| formula | space group | case | theory | remark | result |
|---|---|---|---|---|---|
| Sc3RbK2Te6 | Cm | - | WC | doubtful: it includes the strain energy of another functional's geometry | formation energy -1.3 eV per atom |
| Ga2ZnS2Te2 | C2 | - | AK13 | - | theoretical smallest direct gap 1.882 eV |
| ordered In0.25Ga0.75As0.5Sb0.5 | R3m | +3% isotropic strain within the (11-20) plane | DFT (PBEsol) | - | lowest optical phonon at the zone centre (negative if imaginary) 32.15 cm⁻¹ |
| HgBeS2 | I-42d | - | DFT (PBEsol) | - | static dielectric constant 14 |
| Al4CN2O | I-42m | external pressure of 6 GPa | PBEsol+D3(BJ) | - | theoretical smallest direct gap 2.447 eV |
| L12 Pt3Hf | - | - | DFT (r2SCAN) | - | density of states within about 0.4 eV of the Fermi level 0.118 states/eV per atom; highest zone-centre vibration of the computed cell 178.3 cm⁻¹ |
| ordered In0.5Al0.5S | C2/c | - | PET-OMat-S (machine-learned potential) | - | formation energy -0.8 eV per atom |
| TiK3NaS4 | P-43m | constrained to the NaAg3TiS4 lattice | M08-SO | - | theoretical smallest direct gap 5.040 eV |
| W3Ta | P4/nmm | - | optB86b-vdW | - | density of states within about 0.2 eV of the Fermi level 0.330 states/eV per atom |
| CrB-type ZrSi | - | - | DFT (LDA) | - | density of states within about 0.2 eV of the Fermi level 0.291 states/eV per atom; mean Fermi velocity 4.874 10⁵ m/s; Drude plasma energy (mean over directions) 3.563 eV; resistivity times mean free path, ρλ (mean over directions) 23.48 10⁻¹⁶ Ω m² |
| Hg2BeTe3 | P3m1 | - | r2SCAN+rVV10 | doubtful: the gap is so narrow that the bands may be inverted | electron effective mass 0.03 electron masses |
| PbSrSe2 | P4/mmm | - | PET-OMat-S (machine-learned potential) | - | elastic constant C44 16.30 GPa; Poisson's ratio (Hill average) 0.251; longitudinal speed of sound in a polycrystal 3.509 km/s; transverse speed of sound in a polycrystal 2.023 km/s; elastic Debye temperature 213.7 K |